DFT results

DFT (PBE) gives Ba$_{2}$Fe$_{4}$MgSn$_{4}$ (Cmcm) a volume per atom of 24.2 Å^3/atom. HSE03 predicts that CdHg$_{4}$Se$_{6}$Zn (Cm) (in the CdHg$_{4}$ZnS$_{6}$ lattice) has a calculated energy gap of 1.03 eV. DFT (PBEsol) predicts that PdCuAuSn (Pmm2) (on the lattice of PdCuNiSn) has an average nearest-neighbor distance ⟨d$_{NN}$⟩ of 2.659 Å and an average Au-site bond length (12 nearest neighbors) of 2.718 Å. DFT (PBE) predicts that rock-salt PbSe (-0.8% isotropic strain within the (110) plane) has a calculated energy gap of 0.15 eV. As measured, unstrained PbSe (halite, Fm-3m) has a band gap of 0.26 eV (298 K). GFN1-xTB (tight binding) predicts that Al$_{5}$GaP$_{5}$Sb (Cm) has a volume per atom of 22.1 Å^3/atom. DFT (PBE) predicts that thortveitite-type As$_{2}$Mg$_{2}$O$_{7}$ has an electron effective mass of 0.38 m_0. r2SCAN meta-GGA predicts that O$_{6}$RuSr$_{2}$Ti (P4/mmm) (at 4.5 GPa) has a volume per atom of 11.8 Å^3/atom. MACE-MPA-0 (machine-learned potential) predicts that MgO$_{2}$Zn (P3m1) (ordered P3m1 structure with 33% unlike-atom pairs) has a volume per atom of 12.3 Å^3/atom.